Ce-substituted ZrO2 with the tetragonal P42/nmc structure and an Ce cation fraction of 25%, fully relaxed, single Zr24Ce8O64 SQS
functional: DFT (PBEsol)
remark: the same calculation in r2SCAN+rVV10 missed its lab check; the polar phase is strongly distorted
energy above the polar orthorhombic phase (Pca2_1): -19.5 meV per formula unit

clean TiN(100), reaction Ru(dmbd)(CO)3 → Ru(dmbd)(CO)2* + CO* (Ru(dmbd)(CO)3 = tricarbonyl(2,3-dimethylbutadiene)ruthenium) at a full inhibitor layer of butanal (bound by butanal → C4H7O* + ½ H2; 5.6 per nm²), less one molecule per cell,, lateral cell area: 1.78 nm²
functional: rev-vdW-DF2//r²SCAN+rVV10
remark: not checked against measurements; a higher saddle may lie on the way; a spectator ligand has slipped on or left its metal; from a constrained structure, not a true saddle; its electronic state is in doubt
Ea from the adsorbed state: 2.28 eV

NH2 on Ru(0001), simulation cell of 1.02 nm² in the surface plane
functional: rev-vdW-DF2
E_f per adsorbate at 1.0 nm⁻² (average, referenced to NH3(g) and H2(g)): -0.75 eV
E_f per adsorbate at 3.9 nm⁻² (average, referenced to NH3(g) and H2(g)): -0.68 eV
E_f per adsorbate at 7.9 nm⁻² (average, referenced to NH3(g) and H2(g)): -0.67 eV
E_f per adsorbate at 9.8 nm⁻² (average, referenced to NH3(g) and H2(g)): -0.48 eV
E_f per adsorbate at 11.8 nm⁻² (average, referenced to NH3(g) and H2(g)): -0.37 eV
E_f per adsorbate at 12.8 nm⁻² (average, referenced to NH3(g) and H2(g)): -0.21 eV

clean W(110) surface, reaction Hf(NMe2)4 → Hf(NMe2)3* + NMe2* (Hf(NMe2)4 = tetrakis(dimethylamido)hafnium) at a full inhibitor layer of trimethoxy(propyl)silane (bound by Si(nPr)(OMe)3 → SiC5H13O2* + CH2O* + ½ H2; 2.0 per nm²), 1.48 nm² supercell, gas pressure 10 Pa
functional: transition-state theory on rev-vdW-DF2//r²SCAN+rVV10
remark: not checked against measurements; the inhibitors move aside, over an unknown barrier; with estimated vibrations
decadic logarithm of the rate coefficient in s⁻¹ for reaction out of the adsorbed state at 250 °C: -9.1

amorphous InGaZnO4 of low density (4.75 g/cm³), Ga atom (with a share of the trapped electrons; neighbours O at 1.86, 1.87 and 2.00 Å; nearest metal In at 2.77 Å; 1.63 Å from the defect) at an O vacancy (charge 0; the missing O was bonded to 1 In and 1 Ga; nearest metals In at 1.6 Å, Ga at 1.6 Å, In at 3.2 Å, Zn at 3.6 Å and Ga at 3.8 Å)
functional: r2SCAN meta-GGA
remark: not checked against measurements; a learned potential made the glass; with the core hole its sign may differ
initial-state Ga 1s core-level binding energy shift relative to the Ga average in the defect-free film: 0.38 eV
initial-state ΔBE(Ga 1s) vs. the same atom without the defect: 0.58 eV

amorphous HfO2 with 6.7 F per nm², top Hf atom (originally bonded to 5 F and 1 O) carrying 4 CH3 (the surface has 4 F fewer), 1.19 nm² cell
functional: r²SCAN+rVV10
remark: a state may be metastable; one patch of a glass that a learned potential made; the surface is metastable, as it has a lower form
Bader charge on Hf: 2.48 e
net Bader charge of all ligands: -2.29 e
outward displacement Δz of the hafnium atom: -0.09 Å
smallest bond length linking the hafnium atom to the surface: 1.97 Å
remaining back-bond count of the Hf atom to the surface: 3

*CH2CC + *O → *CHCC + *OH on Ir(211)
functional: harmonic transition-state theory on rev-vdW-DF2
remark: this method missed its lab check on barriers
log10 of the forward rate constant in s⁻¹ at 200 °C, per site at unit coverages: -7.2
log10 of the forward rate constant in s⁻¹ at 300 °C, per site at unit coverages: -3.6
log10 of the forward rate constant in s⁻¹ at 400 °C, per site at unit coverages: -1.1
log10 of the site-normalized backward rate constant in s⁻¹ at unit coverages, 300 °C: 0.9

dissociation step *CCCHCHCCO → *CCHCHCC + *CO on the (111) facet of Mo
functional: r²SCAN+rVV10//rev-vdW-DF2
remark: not checked against measurements
reaction energy E_rxn, non-interacting separate adsorbates: 0.60 eV

gas-phase reaction ZrF2(OH)2 → ZrF2(OH) + OH
functional: CCSD(T)//PBE0-D3(BJ)
remark: not checked against measurements
BDE at 298 K: 533.7 kJ mol⁻¹

gaseous SiH2(OSiMe3)⁻, singlet, anion of: dihydrido(trimethylsiloxo)silicon
functional: ωB97X-D3(BJ)
Hirshfeld atomic charge of central Si: -0.23 e
net Hirshfeld charge on each monatomic H ligand of the central Si: -0.16 e
Hirshfeld charge on the trimethylsiloxo ligand: -0.45 e

*NH2 → *NH + *H over Rh(211)
functional: rev-vdW-DF2
remark: this method missed its lab check
ETS − EIS, with the adsorbed reactant as initial state: 1.26 eV

CH3O(a) → HCHO(a) + H(a) on IrAl(110)-Al/Ir
functional: optB88-vdW//rev-vdW-DF2
remark: the same calculation in rev-vdW-DF2 missed its lab check
ETS − EIS, with the adsorbed reactant as initial state: 1.07 eV

zinc blende AlP, interstitial F atom (F_i), Δμi = 0 for all elements, relative to the elemental phases
functional: rev-vdW-DF2 with HSE06 band edges
remark: a lower state may be missing; not checked against measurements
energy of defect formation with the Fermi level at the gap centre: -2.54 eV
most stable charge state with the Fermi level at midgap: -1 e

single Cu adatom on a free-standing pristine 1T-ZrS2 monolayer
functional: r²SCAN+rVV10
remark: this method missed its lab check
E_sheet + E_free atom − E_sheet+atom at the most stable site: 3.25 eV
most favourable site energy per Cu atom relative to bulk Cu: 0.88 eV

CH3CH2CH3 adsorbate on the Ni/Si-terminated NiSi(111) facet
functional: rev-vdW-DF2
adsorbate C–C bond length: 1.53 Å

CClBrI⁺ formation from gas-phase CFClBrI (e⁻ + CFClBrI → CClBrI⁺ + F + 2e⁻)
functional: CCSD(T)//ωB97X-D3(BJ)
thermochemical threshold at 0 K: 12.11 eV